Q: What does CCSD(T)//ωB97X-D3(BJ) give for the gas-phase dissociative ionization e⁻ + AsCl2(NHMe) → AsCl2⁺ + NHMe + 2 e⁻ (remark: not checked against measurements)?
A: The reaction threshold energy from thermochemistry at 0 K is 11.45 eV.

Q: What does harmonic transition-state theory on r²SCAN+rVV10//rev-vdW-DF2 give for the elementary step Mo(NH2)(HF)F5* → Mo(NH2)F5* + HF* on the Mo/N termination of β-Mo2N(001) (remark: the same calculation in rev-vdW-DF2 missed its lab check on barriers; may include the slab's own magnetism)?
A: The log₁₀ of the forward rate constant kf (s⁻¹) at 200 °C is 9.6, the log₁₀ of the forward rate constant kf (s⁻¹) at 300 °C is 10.2, the log₁₀ of the forward rate constant kf (s⁻¹) at 400 °C is 10.6 and the common logarithm of the rate constant of the back reaction in s⁻¹ per site, at 300 °C and unit coverages is 9.0.